Calculated properties

gaseous Ti(C6H6)2, 10 Pa in 100 Pa of N2
functional: unimolecular rate theory on CCSD(T)//PBE0-D3(BJ)
remark: the same calculation in ωB97M-V missed its lab check on main-group rates; the fastest channel needs a change of spin, so may be far slower; the program warned about an electronic state; a ground state's spin is unsure
common logarithm of the upper bound to the total one-step unimolecular thermal decomposition rate in s⁻¹ at 100 °C: -29.5
common logarithm of the upper bound to the total one-step unimolecular thermal decomposition rate in s⁻¹ at 200 °C: -18.9
common logarithm of the upper bound to the total one-step unimolecular thermal decomposition rate in s⁻¹ at 300 °C: -12.1
common logarithm of the upper bound to the total one-step unimolecular thermal decomposition rate in s⁻¹ at 400 °C: -7.3
temperature at which the maximum estimate of the total one-step unimolecular dissociation rate reaches 0.01 s⁻¹: 560 °C

gaseous CH3CH2NCH2, 10 Pa in 100 Pa of N2
functional: unimolecular rate theory on ωB97M(2)//PBE0-D3(BJ)
remark: the same calculation in ωB97M-V missed its lab check on main-group rates; faster routes may be missing
common logarithm of the upper bound to the total one-step unimolecular thermal decomposition rate in s⁻¹ at 100 °C: -24.1
common logarithm of the upper bound to the total one-step unimolecular thermal decomposition rate in s⁻¹ at 200 °C: -15.0
common logarithm of the upper bound to the total one-step unimolecular thermal decomposition rate in s⁻¹ at 300 °C: -9.2
common logarithm of the upper bound to the total one-step unimolecular thermal decomposition rate in s⁻¹ at 400 °C: -5.3
temperature at which the maximum estimate of the total one-step unimolecular dissociation rate reaches 0.01 s⁻¹: 525 °C

gaseous CH2CCHCHCHCCH, 10 Pa in 100 Pa of N2
functional: unimolecular rate theory on ωB97M-V//PBE0-D3(BJ)
remark: this method missed its lab check on main-group rates; faster routes may be missing
common logarithm of the upper bound to the total one-step unimolecular thermal decomposition rate in s⁻¹ at 100 °C: -31.5
common logarithm of the upper bound to the total one-step unimolecular thermal decomposition rate in s⁻¹ at 200 °C: -21.3
common logarithm of the upper bound to the total one-step unimolecular thermal decomposition rate in s⁻¹ at 300 °C: -14.6
common logarithm of the upper bound to the total one-step unimolecular thermal decomposition rate in s⁻¹ at 400 °C: -9.8
temperature at which the maximum estimate of the total one-step unimolecular dissociation rate reaches 0.01 s⁻¹: 670 °C